Simulation summary

We ran r2SCAN+rVV10 on Sr2CoZnO2Se2 (P3m1, #156) (under uniaxial strain of -0.5% in the [11-20] direction) (remark: not the ground state) and found that its largest single-site spin moment (m_max) is 2.329 Bohr magnetons, its E_strained − E_unstrained is 0.133 meV atom⁻¹ and its uniaxial normal stress (compression negative) is -0.426 GPa.